| crystal | case | functional | remark | 0 K thermochemical threshold energy [eV] |
|---|---|---|---|---|
| electron-attachment-induced ligand dissociation of gaseous InH3(py) into InH3⁻ and py | py: pyridine | PBE0-D3(BJ)//ωB97X-D3(BJ) | not checked against measurements | 0.23 |
| reaction Ir(CO)3(NO)(g) + e⁻ → Ir(CO)3⁺(g) + NO(g) + 2e⁻ | - | ωB97M-V//ωB97X-D3(BJ) | not checked against measurements; far from the other functionals | 9.27 |
| gas-phase ion-pair dissociation e⁻ + LuBr3 → LuBr2⁺ + Br⁻ + e⁻ | - | ωB97M-V//ωB97X-D3(BJ) | not checked against measurements | 8.17 |
| the gas-phase dissociative electron attachment e⁻ + TaF5(NMe3) → TaF5⁻ + NMe3 | - | r2SCAN-D4//ωB97X-D3(BJ) | not checked against measurements | 0.34 |
| gas-phase electron-impact dissociative ionization e + TeCl(SH) → Te(SH)⁺ + Cl + 2e | - | B2GP-PLYP-D3(BJ)//ωB97X-D3(BJ) | not checked against measurements; a ground state's spin is unsure | 10.99 |
| dissociative electron attachment to gas-phase SiBrI yielding SiBr⁻ + I | - | PBE0-D3(BJ)//ωB97X-D3(BJ) | not checked against measurements | 1.52 |
| gas-phase ion-pair formation e⁻ + PMe2(NHMe) → PMe(NHMe)⁺ + CH3⁻ + e⁻ | - | ωB97M-V//ωB97X-D3(BJ) | not checked against measurements | 9.25 |
| dissociative electron attachment to gas-phase ReF5 yielding ReF4⁻ + F | - | PBE0-D3(BJ)//ωB97X-D3(BJ) | not checked against measurements; a ground state's spin is unsure | 1.09 |